First-principles data

MgBiVO5 (P2_1/c, no. 14) ((001) biaxial strain, ε = +1.6%) was studied in GGA-PBEsol, where its strain energy per atom equals 2.585 meV/atom and its mean in-plane stress σ∥ (positive = tensile) equals 2.022 GPa.
Within vdW-DF-cx, Sn7SSe3Te3 (Cm, no. 8) (remark: doubtful: it includes the strain energy of another functional's geometry) is found to have a formation enthalpy of -0.4 eV per atom.
WReSe2Te2 (P-6m2, no. 187) was studied in GGA-PBEsol, where its magnetization M equals 0.0 Bohr magnetons per atom.
Within GGA-PBEsol, MgPb (Pmma, no. 51) (ε_[010] = -1%, uniaxial) is found to have a longest Mg–X distance (X = first-shell neighbor) of 3.867 Å.
Within LDA, h-boron nitride (+2.4% biaxial (0001) strain at constant perpendicular cell length) is found to have a strain energy per atom of 34.21 meV/atom and a mean in-plane stress σ∥ (positive = tensile) of 25.42 GPa.
A 2D form of NbMoS2Se2 was studied in GGA-PBE, where its mean nearest-neighbor separation equals 2.472 Å, its out-of-plane distance between the outermost atoms equals 3.451 Å, its lattice parameter along the a axis equals 3.344 Å, its lattice parameter b equals 5.777 Å and its ⟨dNN⟩ (Nb site, 6-fold coordination) equals 2.529 Å.
ordered SnS0.5Se0.5 (Pmm2, no. 25) ((001) biaxial strain, ε = +1%) was studied in GGA-PBE, where its lattice parameter along the a axis equals 4.235 Å, its lattice parameter b equals 6.020 Å, its unit-cell edge length c equals 4.257 Å, its D_calc equals 5.331 g cm⁻³, its mean nearest-neighbor separation equals 2.863 Å and its shortest bond length from Sn to its first coordination sphere equals 2.782 Å.
Within GGA-PBEsol, ordered AlAs0.5Sb0.5 (P-4m2, no. 115) (remark: doubtful) is found to have an atomic volume of 26 Å³ per atom.